Simulation summary

Compound  Space group  Theory  Result  measured
TaFeCo<sub>2</sub>  P4/mmm  r²SCAN  nearest neighbours (Fe–Co) 2.56 Å; nearest neighbours (Ta–Co) 2.56 Å  -
ZrCu<sub>2</sub>  Cmcm  r²SCAN  plasma frequency 2.37 eV; rms Fermi velocity 3.42 ×10⁵ m/s; resistivity times mean free path 32.8 ×10⁻¹⁶ Ω m²; lowest plasma frequency 1.52 eV; highest plasma frequency 3.04 eV; resistivity times mean free path along best axis 20.5 ×10⁻¹⁶ Ω m²  -
TlBa<sub>2</sub>LaCu<sub>2</sub>O<sub>7</sub>  Pmm2  r²SCAN+U  energy above hull 0.0 meV/atom; density 7.30 g/cm³; formation energy with spin-orbit coupling -2.107 eV/atom  -
YCoAl4  Pmma  r²SCAN  reflectance (450 nm) 54 %; reflectance (550 nm) 53 %; reflectance (633 nm) 59 %; reflectance (650 nm) 59 %  -
HfIrPdGa  F-43m  r²SCAN  mean Bader basin volume (Hf) 12.1 Å³; mean Bader basin volume (Ir) 21.7 Å³; mean Bader basin volume (Pd) 17.2 Å³; mean Bader basin volume (Ga) 12.8 Å³  -
Na3MnTi2S6  P-1  r²SCAN  distance to the next valence band of its spin 0.33 eV  -
KH<sub>3</sub>Se<sub>2</sub>O<sub>8</sub>  P2<sub>1</sub>/c  r²SCAN shifted to the HSE06 gap  refractive index at long wavelengths 1.59; electronic permittivity 2.53; refractive index at 589 nm 1.61; birefringence at long wavelengths 0.062; birefringence at 589 nm 0.064; Abbe number 56  -
NiTiO<sub>3</sub> (nickel titanium trioxide)  P1  r²SCAN+U shifted to the HSE06 gap  refractive index at 589 nm (at 33° from b) 2.27; refractive index at 589 nm (at 37° from a) 2.37; refractive index at 589 nm (at 40° from c) 2.38  -
CaMg<sub>6</sub>  Pnma  r²SCAN  plasma frequency 3.29 eV; rms Fermi velocity 5.41 ×10⁵ m/s; resistivity times mean free path 26.5 ×10⁻¹⁶ Ω m²; lowest plasma frequency 2.90 eV; highest plasma frequency 3.73 eV; resistivity times mean free path along best axis 21.7 ×10⁻¹⁶ Ω m²  -
Na<sub>3</sub>Y<sub>3</sub>MnS<sub>8</sub>  R-3m  r²SCAN shifted to the HSE06 gap  refractive index at 589 nm (across c) 2.61; refractive index at 589 nm (along c) 2.40  -
MoO3  P63  r²SCAN shifted to the HSE06 gap  refractive index at 589 nm (across c) 2.65; refractive index at 589 nm (along c) 2.40  MoO3 (Pnma): refractive index 2.3
RbNaYF<sub>5</sub>  C2/c  r²SCAN  hole mass (along b) 15 m_e; hole mass (at 7° from a) 25 m_e  -
Sc6SbAs2Te3  C2/m  r²SCAN  states at the Fermi level 0.41 per eV per atom  -
Zn<sub>4</sub>InGaO<sub>7</sub>  P6<sub>3</sub>/mmc  r²SCAN  elastic constant (C11) 239 GPa; elastic constant (C12) 139 GPa; elastic constant (C13) 115 GPa; elastic constant (C33) 263 GPa; elastic constant (C44) 47.2 GPa  -
MoCrMn<sub>4</sub>  F-43m  r²SCAN  mean Bader basin volume (Mo) 18.1 Å³; mean Bader basin volume (Cr) 12.8 Å³; mean Bader basin volume (Mn) 12.9 Å³  -
Cd(XeF<sub>2</sub>)(BF<sub>4</sub>)<sub>2</sub>  P2<sub>1</sub>/c  r²SCAN+SOC  valence spin splitting 0.00 meV; valence spin splitting coefficient α 0.00 eV Å; conduction spin splitting 0.00 meV; conduction spin splitting coefficient α 0.00 eV Å  -